First-principles data

With r2SCAN, we obtain for a (20-23)-oriented surface of Re2C (#194) an E_vac − EF of 5.0 eV.
Calculations on the (112) surface of NbW3 (Immm) with r2SCAN yield an E_vac − EF of 4.7 eV.
With r2SCAN+D3, we obtain for a (1 0 0)-oriented surface of TaCdBa2O6 (#225) an E_vac − EF of 4.3 eV.
Calculations on the (111) surface of Ta3W2B (Cmcm) with r2SCAN yield an E_vac − EF of 4.8 eV.
With r2SCAN, we obtain for the (01-12) surface of Sr2Mg2Cu3Zn12 (R-3m) an E_vac − EF of 3.4 eV.
Calculations on a (11-22)-oriented surface of HoGa2 (holmium digallide) (#191) with r2SCAN yield an E_vac − EF of 4.1 eV.
With r2SCAN, we obtain for a (01-18)-oriented surface of Sc3AsSe2 (#166) an E_vac − EF of 3.2 eV.
Calculations on a (1 1 1)-oriented surface of PtW (#51) with r2SCAN yield an E_vac − EF of 4.9 eV.